DFT-HSE06 predicts that CaPtGe [P6_3/mmc] has a DOS near EF (about ±0.2 eV) of 0.457 states/eV per atom.
r2SCAN-L gives Sc4InSiC2 [P-6m2] (constrained to the Sc4InGeC2 lattice) a theoretical bandgap of 0.00 eV.
DFT-r2SCAN predicts that K3VO4 [I-42m] (remark: without LO-TO splitting) has a highest Γ-point phonon frequency of 830 cm⁻¹.
DFT-r2SCAN gives Cs2Bi2O5 [P1] (-0.75% [100] uniaxial strain) (remark: doubtful: this method may have relaxed the cell to another structure than the given one) a static k value of 10.3.
vdW-DF3-opt2 gives MgYAl4 [P-3m1] (remark: doubtful: it includes the strain energy of another functional's geometry) a ΔEf of -0.29 eV per atom.
vdW-DF-cx gives Cu2GeS3 [Imm2] a mean atomic volume of 18.6 Å³/atom.
DFT-r2SCAN gives IrIn2 [I4/mcm] a theoretical bandgap of 0.00 eV.
HISS gives FrYTe2 [P6_3/mmc] a theoretical Eg^dir of 2.806 eV.